Within DFT (r2SCAN), NiCu4Zn5 (space group P4/mmm) is found to have an average QTAIM charge of Ni of -0.26 e, an average QTAIM charge of Cu of -0.17 e and an average QTAIM charge of Zn of 0.18 e.

Within r²SCAN+U+rVV10, MgV2I6 (space group C2/m) is found to have an average QTAIM charge of Mg of 1.67 e, an average QTAIM charge of V of 1.22 e and an average QTAIM charge of I of -0.69 e.

Sr10Nb5O14N5 (space group C2/m) was studied in DFT (r2SCAN), where its average QTAIM charge of Sr equals 1.57 e, its average QTAIM charge of Nb equals 2.47 e, its average QTAIM charge of O equals -1.40 e and its average QTAIM charge of N equals -1.69 e.

α-AgVO3 (space group C2/c) was studied in DFT (r2SCAN), where its average QTAIM charge of Ag equals 0.79 e, its average QTAIM charge of V equals 2.25 e and its average QTAIM charge of O equals -1.01 e.

Tl2AgYBr6 (space group P21/c) was studied in r²SCAN+rVV10, where its average QTAIM charge of Tl equals 0.71 e, its average QTAIM charge of Ag equals 0.56 e, its average QTAIM charge of Y equals 2.08 e and its average QTAIM charge of Br equals -0.68 e.

Within r²SCAN+rVV10, PbTe2 (space group Pnnm) is found to have an average QTAIM charge of Pb of 0.75 e and an average QTAIM charge of Te of -0.37 e.

Within r²SCAN+rVV10, K2TlScBr6 (space group R3) is found to have an average QTAIM charge of K of 0.86 e, an average QTAIM charge of Tl of 0.69 e, an average QTAIM charge of Sc of 1.93 e and an average QTAIM charge of Br of -0.73 e.

Within DFT (r2SCAN), SrCa4InAl5 (space group P-6m2) is found to have an average QTAIM charge of Sr of 1.18 e, an average QTAIM charge of Ca of 1.28 e, an average QTAIM charge of In of -2.16 e and an average QTAIM charge of Al of -0.83 e.

CuNiIO6 (space group P4_2nm) was studied in DFT (r2SCAN), where its average QTAIM charge of Cu equals 1.48 e, its average QTAIM charge of Ni equals 1.45 e, its average QTAIM charge of I equals 3.52 e and its average QTAIM charge of O equals -1.08 e.

TiOF2 (space group P4/mmm) was studied in DFT (r2SCAN), where its average QTAIM charge of Ti equals 2.47 e, its average QTAIM charge of O equals -1.05 e and its average QTAIM charge of F equals -0.71 e.

Within r²SCAN+rVV10, BaGa2As2 (space group P2/m) is found to have an average QTAIM charge of Ba of 1.30 e, an average QTAIM charge of Ga of 0.48 e and an average QTAIM charge of As of -1.13 e.

RhIrTe4 (space group P2/m) was studied in r²SCAN+rVV10, where its average QTAIM charge of Rh equals -0.22 e, its average QTAIM charge of Ir equals -0.41 e and its average QTAIM charge of Te equals 0.16 e.